Calculated properties

Compound; Case; Functional; Remark; Classical thermal barrier for electron capture from the 1D configuration-coordinate model, starting charge state +2 [eV]; Electron capture barrier from Marcus theory (initial charge state +2) [eV]
bixbyite In₂O₃; Ru atom occupying an In lattice site, indium site having 6 oxygen neighbours, mean distance 2.18 Å, excess of spin-up over spin-down worth 3 μB at charge +2 and 2 μB at charge +1; DD-r2SCAN; such barriers missed their lab check, and real ones can be far lower; 0.35; 0.31